Computed values

With rev-vdW-DF2, we obtain for MoOCl₄* + Si* → MoOCl₃* + SiCl* on Mo(110) predosed to 10.7 Si per nm² (1.12 nm² cell) (remark: this method missed its lab check on clean surfaces' barriers; the surface itself rearranges; an adsorbed state may be short-lived; it may split as it lands; a ligand has nearly left the adsorbed molecule; only an estimate, as no saddle converged) an E_act vs. separately adsorbed reactants of 0.88 eV.